Crystal; Symmetry; Theory; Result; expt.
beta-C3N4; -; DFT (r2SCAN); "volumetric mass density 3.56 g/cc; crystal binding energy relative to isolated atoms 5.48 eV per atom"; C3N4 (cubic (c-C3N4), primitive): density 2.62 g/cm³ (X-ray density, recovered to ambient, X-ray diffraction)
YMn2O4; No. 11; DFT (r2SCAN); "volumetric mass density 5.24 g/cc; decomposition energy (negative if stable) 46 meV per atom; crystal binding energy relative to isolated atoms 5.80 eV per atom; density of states at the Fermi level 0.19 per eV per atom"; -
Co2Cr3O8; No. 166; DFT (r2SCAN); "volumetric mass density 4.95 g/cc; decomposition energy (negative if stable) 85 meV per atom; crystal binding energy relative to isolated atoms 5.15 eV per atom; density of states at the Fermi level 0.40 per eV per atom"; -
defect chalcopyrite ZnAl2Te4; -; r2SCAN+rVV10; "volumetric mass density 4.91 g/cc; decomposition energy (negative if stable) -24 meV per atom; crystal binding energy relative to isolated atoms 3.29 eV per atom"; density 4.95 g/cm³ (defect chalcopyrite (uncertain))
Li2MgSi; No. 216; DFT (PBE); "volumetric mass density 1.70 g/cc; crystal binding energy relative to isolated atoms 2.56 eV per atom"; -
Ca2BrCl3; I212121; r2SCAN+rVV10; "volumetric mass density 2.81 g/cc; decomposition energy (negative if stable) 57 meV per atom; crystal binding energy relative to isolated atoms 4.26 eV per atom"; -
K3Ba2Pd2Cl11; No. 139; r2SCAN+rVV10; "volumetric mass density 3.48 g/cc; decomposition energy (negative if stable) 53 meV per atom; crystal binding energy relative to isolated atoms 3.68 eV per atom; density of states at the Fermi level 0.10 per eV per atom"; -
Li2MnWO6; No. 146; r2SCAN+U; "volumetric mass density 6.13 g/cc; decomposition energy (negative if stable) 46 meV per atom"; -